Computed values

Crystal & Case & Theory & Remark & Result \\
\hline
a free-standing (001) film of 3 cation layers cut from polar orthorhombic (Pca21) Hf0.5Zr0.5O2 & polar axis c, Hf and Zr in alternate planes, with 1 × (F⁻ added on the positive face and O replaced by F on the negative face) per 26 Å² cell & one-shot HSE06 on r2SCAN+rVV10 orbitals and geometries & not checked against measurements; the bare film is only metastable & formation energy per surface charge pair from the bare film and HF, with H$_{2}$O as byproduct (negative values are favorable) -3.873 eV; Δ(E$_{vac}$ − E$_{VBM}$) relative to the bare film (bulk VBM, mean of the two faces) -0.01 eV \\
unsupported (101) nanosheet comprising 8 cationic layers of orthorhombic Pca21-ZrO$_{2}$ & [001] polar axis, 1×2 in-plane cell, 1 OH⁻ per 74 Å² cell bound to the positive side, each balanced by one H⁺ bound to the negative side & LDA on r2SCAN+rVV10 geometries & not checked against measurements; includes the effect of the field from its faces' net charge; the bare film is only metastable & reaction energy ΔE per +/− charge pair deposited on the surfaces of the adsorbate-free slab, with H$_{2}$O as reactant (negative if downhill) -3.692 eV \\